First-principles data

ordered Si0.5Ge0.375Sn0.125 in P3m1 by rSCAN => near-Fermi-level density of states (DOS, window half-width ≈ 0.4 eV) 0.086 states/eV per atom
ordered PtGe0.5Si0.5 in Pmn21 by PBE => near-Fermi-level density of states (DOS, window half-width ≈ 0.4 eV) 0.248 states/eV per atom
Ti3S5Se in P3m1, Cl substituting for S (site 2 of 5), 1 in 20 by PBE+D3(BJ) => near-Fermi-level density of states (DOS, window half-width ≈ 0.4 eV) 0.290 states/eV per atom
Heusler LiAg2In in Fm-3m by vdW-DF-C09 => near-Fermi-level density of states (DOS, window half-width ≈ 0.4 eV) 0.283 states/eV per atom
NbTi3ZrN5 in I4mm, S-on-N substitution (next to 1 Nb and 5 Ti), 10% S-doped by revTPSS => near-Fermi-level density of states (DOS, window half-width ≈ 0.4 eV) 0.424 states/eV per atom
PbNaLi2 in Fm-3m by AM05 (remark: doubtful) => near-Fermi-level density of states (DOS, window half-width ≈ 0.4 eV) 0.402 states/eV per atom
MoNbS2Se2 in P3m1, neutral interstitial F atom, -0.8% biaxial strain in the (0001) plane, 24-atom supercell by PBE => near-Fermi-level density of states (DOS, window half-width ≈ 0.4 eV) 0.209 states/eV per atom
VMoS4 in P-6m2, P-on-S substitution (next to 3 Mo), 1 of 16 replaced by PBE+D3(BJ) => near-Fermi-level density of states (DOS, window half-width ≈ 0.4 eV) 0.403 states/eV per atom, spin polarization P close to the Fermi level -20.96 %, total magnetization of the cell 3.107 Bohr magnetons, max. atomic spin moment m_s 0.719 Bohr magnetons
FeMnP2Te6, isolated sheet by PBEsol (remark: doubtful) => near-Fermi-level density of states (DOS, window half-width ≈ 0.4 eV) 0.613 states/eV per atom, spin polarization P close to the Fermi level -4.10 %, max. atomic spin moment m_s 3.582 Bohr magnetons
Al in Fm-3m by MS2 (remark: doubtful) => near-Fermi-level density of states (DOS, window half-width ≈ 0.4 eV) 0.371 states/eV per atom
AlMn3C in Pm-3m by AM05 (remark: doubtful: the k-mesh, or the interpolation on it, may be too coarse) => near-Fermi-level density of states (DOS, window half-width ≈ 0.4 eV) 0.921 states/eV per atom, spin polarization P close to the Fermi level -27.13 %
rock-salt scandium nitride in Fm-3m by PBEsol => near-Fermi-level density of states (DOS, window half-width ≈ 0.4 eV) 0.037 states/eV per atom
body-centered cubic rubidium by WC => near-Fermi-level density of states (DOS, window half-width ≈ 0.4 eV) 0.668 states/eV per atom
AlNb3C2 in P63/mmc, neutral missing Al atom, periodic cell with 48 atoms by r2SCAN => near-Fermi-level density of states (DOS, window half-width ≈ 0.4 eV) 0.338 states/eV per atom
lanthanum sesquicarbide in I-43d, neutral interstitial C, periodic cell with 40 atoms by r2SCAN+D3(BJ) => near-Fermi-level density of states (DOS, window half-width ≈ 0.4 eV) 0.476 states/eV per atom
WIrO4 in Cmmm, neutral O vacancy (next to 2 Ir and 1 W), 24-atom cell by TPSS => near-Fermi-level density of states (DOS, window half-width ≈ 0.4 eV) 0.328 states/eV per atom
V3Al3N8 in P-6 by PBE (remark: doubtful: the average over energy may be far from the value at the Fermi level itself, and can even change the other way) => near-Fermi-level density of states (DOS, window half-width ≈ 0.4 eV) 0.158 states/eV per atom
ZnGePAs in R3m, Al-on-Zn substitution, 1 of 7 replaced by PBE => near-Fermi-level density of states (DOS, window half-width ≈ 0.4 eV) 0.237 states/eV per atom
nickel oxide in Fm-3m, In-on-Ni substitution, 1 of 16 replaced by PBE (remark: not the ground state; doubtful) => near-Fermi-level density of states (DOS, window half-width ≈ 0.4 eV) 0.454 states/eV per atom, spin polarization P close to the Fermi level -30.82 %, total magnetization of the cell 28.43 Bohr magnetons
GaAlPSb in R3m, neutral Al-on-P antisite, 28-atom cell by PBEsol => near-Fermi-level density of states (DOS, window half-width ≈ 0.4 eV) 0.211 states/eV per atom
Pb2Ag5O6 in P-31m, Na-on-Ag substitution (3-fold site), 1 of 10 replaced by PBE => near-Fermi-level density of states (DOS, window half-width ≈ 0.4 eV) 0.111 states/eV per atom
Mo3VN4 in P-3m1, neutral missing N atom (next to 6 Mo), periodic cell with 32 atoms by PBEsol => near-Fermi-level density of states (DOS, window half-width ≈ 0.4 eV) 0.437 states/eV per atom
Al2Ti5C3 in R-3m by LDA => near-Fermi-level density of states (DOS, window half-width ≈ 0.4 eV) 0.361 states/eV per atom
Al9NbTi2 in C2/m, neutral Nb on the Ti site, periodic cell with 36 atoms by PBE => near-Fermi-level density of states (DOS, window half-width ≈ 0.4 eV) 0.328 states/eV per atom